DFT results

Compound & Symmetry & Case & Theory & Remark & Result \\
\hline
B2 CoFe & Pm-3m & +3% biaxial strain in the (110) plane & GGA-PBEsol & - & orbital contribution to the magnetic moment of the most magnetic element 0.056 μ_B; strain energy 22.80 meV atom⁻¹; mean in-plane stress σ_∥ (positive = tensile) 10.73 GPa \\
L12 FePt3 & Pm-3m & - & GGA-PBEsol & not the ground state; doubtful & orbital contribution to the magnetic moment of the most magnetic element 0.078 μ_B \\
ZrPd2Co & P4/mmm & - & LDA & - & orbital contribution to the magnetic moment of the most magnetic element 0.048 μ_B \\
CaCoNiGe2 & I-4m2 & - & GGA-PBEsol & - & orbital contribution to the magnetic moment of the most magnetic element 0.042 μ_B; ν_VRH 0.279; longitudinal wave speed c_L in a polycrystal 5.176 km/s; S-wave velocity of the polycrystalline material 2.865 km/s; Debye temperature (elastic) 378.0 K \\
VFeRhPt & Pmmm & at 3 GPa & GGA-PBEsol & doubtful & orbital contribution to the magnetic moment of the most magnetic element 0.056 μ_B \\
MnPt2Sb & I4/mmm & - & LDA & - & orbital contribution to the magnetic moment of the most magnetic element 0.015 μ_B \\
VMnIrNi & Pmmm & - & GGA-PBEsol & doubtful & orbital contribution to the magnetic moment of the most magnetic element 0.011 μ_B; G_H 148.2 GPa; Hill-averaged Young's modulus 369.2 GPa; ν_VRH 0.245; longitudinal wave speed c_L in a polycrystal 5.968 km/s; S-wave velocity of the polycrystalline material 3.466 km/s \\
tetragonal Heusler Rh2CoSb & - & - & GGA-PBEsol & - & orbital contribution to the magnetic moment of the most magnetic element 0.135 μ_B \\
Fe2Al3 & P-3m1 & on the lattice of Fe2Ga3 & r²SCAN & doubtful & orbital contribution to the magnetic moment of the most magnetic element 0.059 μ_B \\
MnAgCuAl & F-43m & +1% biaxial strain in the (001) plane & LDA & - & orbital contribution to the magnetic moment of the most magnetic element 0.010 μ_B \\
FeCo2Ni & I-4m2 & - & LDA & - & orbital contribution to the magnetic moment of the most magnetic element 0.054 μ_B \\
MoCoPt2 & P4/mmm & - & GGA-PBEsol & - & orbital contribution to the magnetic moment of the most magnetic element 0.022 μ_B \\
Fe7Ni2 & P-3m1 & - & rVV10 & - & orbital contribution to the magnetic moment of the most magnetic element 0.057 μ_B; ν_VRH 0.319; longitudinal wave speed c_L in a polycrystal 5.840 km/s; S-wave velocity of the polycrystalline material 3.014 km/s; Debye temperature (elastic) 441.7 K \\
Fe2PdB2 & P4/mbm & - & r²SCAN & doubtful & orbital contribution to the magnetic moment of the most magnetic element 0.047 μ_B \\
TiCo & Pm-3m & - & GGA-PBEsol & - & orbital contribution to the magnetic moment of the most magnetic element 0.025 μ_B \\
Fe2Ga3 & P-3m1 & - & GGA-PBEsol & - & orbital contribution to the magnetic moment of the most magnetic element 0.067 μ_B; ν_VRH 0.287; longitudinal wave speed c_L in a polycrystal 5.204 km/s; S-wave velocity of the polycrystalline material 2.846 km/s; Debye temperature (elastic) 391.0 K \\
cubic Heusler Mn3Ga & - & +1% biaxial strain in the (111) plane & LDA & - & orbital contribution to the magnetic moment of the most magnetic element 0.029 μ_B; strain energy 2.646 meV atom⁻¹; mean in-plane stress σ_∥ (positive = tensile) 4.169 GPa \\
WPt2Co & Cmcm & at 2 GPa & r²SCAN+rVV10 & doubtful & orbital contribution to the magnetic moment of the most magnetic element 0.061 μ_B \\
α-iron & - & +1% biaxial strain in the (110) plane & GGA-PBEsol & - & orbital contribution to the magnetic moment of the most magnetic element 0.045 μ_B; strain energy 2.716 meV atom⁻¹; mean in-plane stress σ_∥ (positive = tensile) 3.747 GPa \\
MnCu2B4 & Immm & - & r²SCAN+rVV10 & doubtful & orbital contribution to the magnetic moment of the most magnetic element -0.010 μ_B \\
MnCo & Pm-3m & - & GGA-PBEsol & - & orbital contribution to the magnetic moment of the most magnetic element 0.013 μ_B \\
Mn6GaGe & P4/mmm & - & rVV10 & not the ground state & orbital contribution to the magnetic moment of the most magnetic element 0.021 μ_B; ν_VRH 0.345; longitudinal wave speed c_L in a polycrystal 5.608 km/s; S-wave velocity of the polycrystalline material 2.726 km/s; Debye temperature (elastic) 395.7 K \\
VMnCoPt & Pmmm & - & GAM & doubtful & orbital contribution to the magnetic moment of the most magnetic element 0.025 μ_B \\
CrRh3 & Pm-3m & -1% biaxial strain in the (001) plane & GGA-PBEsol & - & orbital contribution to the magnetic moment of the most magnetic element -0.002 μ_B; strain energy 4.016 meV atom⁻¹; mean in-plane stress σ_∥ (positive = tensile) -5.012 GPa \\
Fe2PtB2 & P4/mbm & - & LDA & - & orbital contribution to the magnetic moment of the most magnetic element 0.023 μ_B; ν_VRH 0.369; longitudinal wave speed c_L in a polycrystal 5.701 km/s; S-wave velocity of the polycrystalline material 2.595 km/s; Debye temperature (elastic) 414.8 K \\
full-Heusler MnFe2Si & - & +1% biaxial strain in the (001) plane & LDA & - & orbital contribution to the magnetic moment of the most magnetic element 0.019 μ_B; strain energy 0.343 meV atom⁻¹; mean in-plane stress σ_∥ (positive = tensile) 1.384 GPa \\
MnRuRhGe & F-43m & -2% biaxial strain in the (001) plane & GGA-PBEsol & - & orbital contribution to the magnetic moment of the most magnetic element 0.032 μ_B; strain energy 10.08 meV atom⁻¹; mean in-plane stress σ_∥ (positive = tensile) -6.086 GPa \\
FeNi4Zn2Sn & P4/mmm & - & LDA & not the ground state & orbital contribution to the magnetic moment of the most magnetic element 0.096 μ_B; ν_VRH 0.402; longitudinal wave speed c_L in a polycrystal 5.036 km/s; S-wave velocity of the polycrystalline material 2.036 km/s; Debye temperature (elastic) 301.1 K \\
FeNi6Cu & P4/mmm & - & LDA & - & orbital contribution to the magnetic moment of the most magnetic element 0.061 μ_B; ν_VRH 0.308; longitudinal wave speed c_L in a polycrystal 6.346 km/s; S-wave velocity of the polycrystalline material 3.345 km/s; Debye temperature (elastic) 513.4 K \\
MoMnFeZn & F-43m & -4.5% biaxial strain in the (001) plane, other dimensions held & GGA-PBEsol & - & orbital contribution to the magnetic moment of the most magnetic element 0.015 μ_B; strain energy 90.80 meV atom⁻¹; mean in-plane stress σ_∥ (positive = tensile) -29.46 GPa \\
FeNi2Ga & P4/mmm & at 5 GPa & GGA-PBEsol & - & orbital contribution to the magnetic moment of the most magnetic element 0.083 μ_B \\
B2 MnPd & Pm-3m & +1.2% biaxial strain in the (001) plane & WC & not the ground state & orbital contribution to the magnetic moment of the most magnetic element 0.015 μ_B; mean in-plane stress σ_∥ (positive = tensile) -0.690 GPa \\